compound	space group	system	theory	V/N [Å³ per atom]
monoclinic Mg3N4SnSr	No. 8	+2.25% biaxial strain in the (001) plane	rMS-RPBEl	14.9
LaScF6	Fm-3m	-	DFT (r2SCAN)	20.7
orthorhombic AlLaO8Ta2	No. 44	-	hybrid DFT (HSE06)	13.1
monoclinic Mg2OS3	No. 4	-	DFT-PBEsol	16.1